## near-surface diffusion of atomic F into the Rh(110) slab, 1.6 F atoms/nm², from its most stable site up to 2.15 Å deep to that 2.15 to 4.3 Å deep
RPBE + harmonic transition-state theory on rescaled rev-vdW-DF2 geometries and vibrations results
remark: not checked against measurements; a host atom moved far off its site
log₁₀ k (T = 200 °C, k in s⁻¹): -0.9
log₁₀ k (T = 300 °C, k in s⁻¹): 1.4
log₁₀ k (T = 400 °C, k in s⁻¹): 3.0

## inward diffusion of F at the N-terminated ε-TaN(10-11) surface, the most weakly bound atom of an adsorbed layer of 4.8 F atoms/nm² (4 per cell), with the others left on the surface, from its most stable site on the surface to that up to 2.15 Å deep
BEEF-vdW + harmonic transition-state theory on rescaled rev-vdW-DF2 geometries and vibrations results
remark: not checked against measurements; the saddle leads to a state with a displaced host atom
log₁₀ k (T = 200 °C, k in s⁻¹): -32.7
log₁₀ k (T = 300 °C, k in s⁻¹): -24.7
log₁₀ k (T = 400 °C, k in s⁻¹): -19.1

## amorphous hydrogenated silicon carbide (a-SiC:H) containing 42 at.% hydrogen (Si<sub>40</sub>C<sub>44</sub>H<sub>60</sub> model), reaction Si-H + CH3OH → Si-OCH3 + H2 of one molecule with one Si-H bond, at one 1.49 Å bond picked for a low transition state, with the attacked Si bonded to 1 H and 3 C, and the leaving H to 1 Si
transition-state theory on r2SCAN+rVV10 results
remark: not checked against measurements; the glass is a bond-switching model; may be several orders of magnitude too high; no tunnelling or back reaction
common logarithm of the rate constant in s⁻¹ at T = 25 °C, given a molecule neighboring the bond: -11.9
decadic logarithm of the rate in s⁻¹, normalised per bond, with the dissolved molecules in equilibrium with 1 bar of gas at 25 °C: -13.3

## amorphous Hf2Si2O5N2, reaction Hf-O + NH3 → Hf-NH2 + H-O of one molecule with one Hf-O bond, at one 2.03 Å bond picked as typical, with the attacked Hf bonded to 5 O and 1 N, and the leaving O to 1 Si and 2 Hf at angles of 84° and 131° to the bond
transition-state theory on r2SCAN+rVV10 results
remark: not checked against measurements; a learned potential made the glass; other bonds change too; may be several orders of magnitude too high; the search is unsure in glasses with a metal; includes the molecule's move from another atom, where it may react more easily; the attacked bond doesn't fully break; no tunnelling or back reaction
common logarithm of the rate constant in s⁻¹ at T = 25 °C, given a molecule neighboring the bond: -14.9

## diffusion of subsurface P toward the Si-terminated IrSi(011) surface, axes b < a < c, 1.3 P atoms/nm², from its most stable site up to 2.15 Å deep to that on the surface
rev-vdW-DF2 + harmonic transition-state theory results
remark: not checked against measurements; a host atom moved far off its site; metastable, as a structure with a displaced host atom lies over 1 eV lower; a lower route may have been missed; the saddle leads to a state with a displaced host atom
log₁₀ k (T = 200 °C, k in s⁻¹): 10.6
log₁₀ k (T = 300 °C, k in s⁻¹): 11.0
log₁₀ k (T = 400 °C, k in s⁻¹): 11.3

## near-surface H out-diffusion in Ru(10-10), the most weakly bound atom of an adsorbed layer of 10.1 H atoms/nm² (7 per cell), with the others left on the surface, from its most stable site up to 2.15 Å deep to that on the surface, no tunneling
BEEF-vdW + harmonic transition-state theory on rescaled rev-vdW-DF2 geometries and vibrations results
remark: not checked against measurements
log₁₀ k (T = 200 °C, k in s⁻¹): 11.1
log₁₀ k (T = 300 °C, k in s⁻¹): 11.4
log₁₀ k (T = 400 °C, k in s⁻¹): 11.7

## outward diffusion of B at the Al-terminated NiAl(100) surface, 1.5 B atoms/nm², from its most stable site 2.15 to 4.3 Å deep to that up to 2.15 Å deep
r2SCAN+rVV10 + harmonic transition-state theory on rescaled rev-vdW-DF2 geometries and vibrations results
remark: not checked against measurements; run without spin, though it may be magnetic; a lower route may have been missed
log₁₀ k (T = 200 °C, k in s⁻¹): 10.2
log₁₀ k (T = 300 °C, k in s⁻¹): 10.7
log₁₀ k (T = 400 °C, k in s⁻¹): 11.0

## amorphous Y2O3, reaction Y-O + NH3 → Y-NH2 + H-O of one molecule with one Y-O bond, at one 2.21 Å bond picked as typical, with the attacked Y bonded to 6 O, and the leaving O to 4 Y at angles of 94°, 106° and 132° to the bond
transition-state theory on r2SCAN+rVV10 results
remark: not checked against measurements; a learned potential made the glass; other bonds change too; the search is unsure in glasses with a metal; the highest of 2 saddles; includes the molecule's move from another atom, where it may react more easily; the attacked bond doesn't fully break; no tunnelling or back reaction
common logarithm of the rate constant in s⁻¹ at T = 400 °C, given a molecule neighboring the bond: 5.0
common logarithm of the rate constant in s⁻¹ at T = 900 °C, given a molecule neighboring the bond: 8.5

## indiffusion of atomic fluorine at the nickel/silicon-terminated NiSi(111) surface, axes b < a < c, the most weakly bound atom of an adsorbed layer of 5.2 F atoms/nm² (4 per cell), with the others left on the surface, from its most stable site on the surface to that up to 2.15 Å deep
rev-vdW-DF2 + harmonic transition-state theory results
remark: not checked against measurements; a whole plane shifted sideways, so it may depend on the slab's size; the saddle leads to a state with another adatom moved
log₁₀ k (T = 200 °C, k in s⁻¹): -31.7
log₁₀ k (T = 300 °C, k in s⁻¹): -24.0
log₁₀ k (T = 400 °C, k in s⁻¹): -18.6

## outward diffusion of O at the Si/Ti-terminated Ti5Si3(0001) surface, 2.1 O atoms/nm², from its most stable site up to 2.15 Å deep to that on the surface
rev-vdW-DF2 + harmonic transition-state theory results
remark: not checked against measurements
log₁₀ k (T = 200 °C, k in s⁻¹): -3.2
log₁₀ k (T = 300 °C, k in s⁻¹): -0.4
log₁₀ k (T = 400 °C, k in s⁻¹): 1.5

## diffusion of subsurface B toward the Sc-terminated ScSi(010) surface, axes c < a < b, 1.7 B atoms/nm², from its most stable site up to 2.15 Å deep to that on the surface
r2SCAN+rVV10 + harmonic transition-state theory on rescaled rev-vdW-DF2 geometries and vibrations results
remark: not checked against measurements; run without spin, though it may be magnetic; metastable, as a structure with a displaced host atom lies over 1 eV lower
log₁₀ k (T = 200 °C, k in s⁻¹): 7.9
log₁₀ k (T = 300 °C, k in s⁻¹): 8.8
log₁₀ k (T = 400 °C, k in s⁻¹): 9.4

## near-surface H out-diffusion in Mo(100), 1.3 H atoms/nm², from its most stable site 2.15 to 4.3 Å deep to that up to 2.15 Å deep, no tunneling
rev-vdW-DF2 + harmonic transition-state theory results
remark: this method missed its lab check
log₁₀ k (T = 200 °C, k in s⁻¹): 9.4
log₁₀ k (T = 300 °C, k in s⁻¹): 10.1
log₁₀ k (T = 400 °C, k in s⁻¹): 10.6